amorphous InGaZnO4 (cooled at 270 K/ps), Zn atom (bonded to 4 O; to 5 O without the defect; 2.57 Å from the defect) at an O vacancy (charge 0; the missing O was bonded to 2 In and 2 Zn; nearest metals Zn at 1.7 Å, In at 1.9 Å, In at 2.1 Å, Zn at 2.6 Å and Zn at 3.2 Å) by r²SCAN (remark: not checked against measurements; a learned potential made the glass; with the core hole its sign may differ) -> initial-state Zn 1s binding-energy shift (relative to its element's mean in the defect-free film) -0.19 eV, initial-state Zn 1s binding-energy shift (relative to the same atom without the defect) 0.29 eV